When TlHSe (space group #107) is calculated with rev-vdW-DF2, the formation energy is -0.10 eV/atom.
We ran vdW-DF-C09 on Al3Ni2Rh (space group #123) and found that its formation energy is -0.78 eV/atom.
When Zn3HgS2Te2 (space group #156) is calculated with SevenNet-l3i5 (machine-learned potential), the formation energy is -0.41 eV/atom.
We ran HSE06 on ScIn5N6 (space group #157) and found that its formation energy is -0.24 eV/atom.
When AlGa2SbTe3 (space group #8) is calculated with LDA, the formation energy is -0.28 eV/atom.
When Al4In2AsSb5 (space group #156) is calculated with r2SCAN, the formation energy is -0.27 eV/atom.
When Zn3Mg2STe4 (space group #160) is calculated with PBEsol, the formation energy is -0.66 eV/atom.
When LaK2RbCl6 (space group #146) is calculated with r2SCAN, the formation energy is -2.45 eV/atom.
We ran AM05 on SrPt3Ag2 (space group P6/mmm) and found that its formation energy is -0.36 eV/atom.
When AlB2-type CaSi2 (space group P6/mmm) is calculated with PBEsol, the formation energy is -0.37 eV/atom. As measured, CaSi2 (C12, R-3m) has a formation enthalpy of -151 kJ/mol, or -0.522 eV/atom (298 K).
We ran PBEsol on Zn2AuTi (space group #225) and found that its formation energy is -0.25 eV/atom.
We ran HSE06 on Bi3Pt2Fe2Zr4Sb (space group #5) and found that its formation energy is -0.52 eV/atom.
We ran revTPSS on YLaS3 (space group #63) (remark: doubtful: it includes the strain energy of another functional's geometry) and found that its formation energy is -2.25 eV/atom.
When CGe2Si5 (space group #121) is calculated with PET-MAD-S 1.6 (machine-learned potential), the formation energy is 0.12 eV/atom.
We ran HSE06 on Cu2GeS2Se (space group Imm2) and found that its formation energy is -0.42 eV/atom.
We ran r2SCAN-L on BeZnSnSiAs4 (space group I-4) and found that its formation energy is -0.21 eV/atom.
When Fe5Zr (space group #216) is calculated with HSE06, the formation energy is -0.09 eV/atom.
We ran r2SCAN on Al5Ir4Ti (space group #123) and found that its formation energy is -0.92 eV/atom.
We ran r2SCAN+D3(BJ) on In2Se2BrI (space group #8) and found that its formation energy is -0.84 eV/atom.
When Cu2CdI4 (space group I-42m) is calculated with MS2 (remark: doubtful: it includes the strain energy of another functional's geometry), the formation energy is -0.36 eV/atom.
When NbWGe2 (space group #187) is calculated with r2SCAN, the formation energy is 0.01 eV/atom.
We ran PBEsol on AlLaGe (space group #109) and found that its formation energy is -0.74 eV/atom.
When TlY2RbSe4 (space group #187) is calculated with PBEsol+SOC (remark: doubtful: it includes the strain energy of another functional's geometry), the formation energy is -1.54 eV/atom.
When MgSr4Te5 (space group #166) is calculated with PET-OMAD-S (machine-learned potential), the formation energy is -1.54 eV/atom.